{"formula": "ReTaSi", "sg": "Ima2", "xc": "r²SCAN", "B0 [GPa]": 273}